crystal; symmetry; system; theory; remark; result
model 3 of the SiO2/Si(001) interface; -; "Si atom (bonded to 1 O at 1.64 Å and 3 Si at 2.32 to 2.34 Å; 2.4 Å into the Si from the interface) in a stack"; r²SCAN ΔSCF on HSE06 geometries; "atoms' shifts narrowly missed their lab check; one small model of the interface; the frozen core made Si's shifts 12% too large in test molecules"; core-level Si 2p binding-energy shift (relative to the mean line inside the Si) 0.53 eV
diamond cubic Si; Fd-3m; C on Si's site next to Ga on Si's site, charge -1, atom: Si with 3 Si at 2.34 to 2.37 Å and 1 Ga at 2.44 Å, 2.4 Å from the defect; r²SCAN ΔSCF; "such values missed their lab check; one k-point can split like atoms by about 0.3 eV; the frozen core may make Si's shifts 10 to 20% too large"; "core-level Si 2p binding-energy shift (relative to the perfect crystal) -0.68 eV; initial-state part of the Si 2p shift (relative to the perfect crystal) -0.64 eV; final-state (screening) part of the Si 2p shift (relative to the perfect crystal) -0.04 eV"
nitrided SiO2 film on the polar 4H-SiC surfaces; -; "Si atom (bonded to 3 C at 1.89 to 1.90 Å and 1 Si at 2.45 Å; 1.5 Å from the defect's centre; 0.7 Å into the 4H-SiC from the interface at the Si face (0001) of 4H-SiC) at an O vacancy (charge 0; 0.9 Å into the amorphous SiO2 from the interface at the Si face (0001) of 4H-SiC) in a stack"; PBEsol ΔSCF on HSE06 geometries; "atoms' shifts narrowly missed their lab check; one small model of the interface; the frozen core made Si's shifts 12% too large in test molecules"; "core-level Si 2p binding-energy shift (relative to the same atom without the defect) -0.55 eV; initial-state part of the Si 2p shift (relative to the same atom without the defect) -0.18 eV; final-state (screening) part of the Si 2p shift (relative to the same atom without the defect) -0.37 eV"